Calculated properties

amorphous-phase InGaZnO4, O atom (neighbours Ga at 1.95 Å (which has 4 O), Zn at 2.11 Å (4 O), Zn at 2.17 Å (5 O), In at 2.20 Å (5 O); 2.24 Å from the defect) at an O vacancy (charge +2; the missing O was bonded to 1 In, 1 Ga and 2 Zn; nearest metals Zn at 1.9 Å, Ga at 2.4 Å, Zn at 2.5 Å, In at 2.6 Å and Ga at 3.4 Å) by LAK with a full core hole on r2SCAN geometries (remark: such values missed their lab check; a learned potential made the glass; includes a lasting rearrangement of the glass) -> O K-edge XANES onset shift (same atom, with defect minus without) 0.30 eV, centre-of-gravity shift of the O K-edge absorption spectrum with respect to the same atom in the defect-free cell -0.33 eV
ZB AsGa, As-H pair (As_Ga–H_i), in its lowest form at each charge by HSE06 -> minimum principal component of the elastic dipole tensor, charge state +1, Fermi level at the valence band maximum (positive for expansion) 2.8 eV, middle of the three eigenvalues of the elastic dipole P, charge state q = +1, Fermi level pinned at the VBM, P > 0 for expansion 2.8 eV, maximum principal elastic dipole, charge +1, EF − E_VBM = 0 (positive for expansion) 10.3 eV
amorphous InGaO_x (In/Ga = 1/2), Ga atom (bonded to 4 O; to 5 O without the defect; 2.21 Å from the defect) at an O vacancy holding one H (charge +1; as H on metal; the missing O was bonded to 2 In and 2 Ga; nearest metals Ga at 1.8 Å, Ga at 2.2 Å, In at 2.3 Å, In at 2.7 Å and Ga at 3.5 Å) by r²SCAN (remark: not checked against measurements; a learned potential made the glass; includes a lasting rearrangement of the glass; without the cell's charged background, about 0.2 eV higher per unit of positive charge; with the core hole its sign may differ) -> initial-state gallium 1s core-electron binding energy minus its mean value in the film without defects -0.29 eV, initial-state ΔBE(Ga 1s) vs. the same atom without the defect -0.05 eV
second transition state in the aqueous cleavage of the Si-C bond of Si(CH3)3-CH3 (a cluster model of a low-k organosilicate) by acid hydrolysis with H3O⁺, 3 further explicit waters, etchant at 1 mol/L, dissociative path; at this point: Si-O forms and H transfer by B3LYP-D4/C-PCM -> Si–C distance to the leaving group 2.757 Å, unsigned wavenumber of the imaginary mode 109 cm^-1, Si-O distance (forming bond) 2.994 Å, angle of the bond being formed to the leaving-group bond 65 °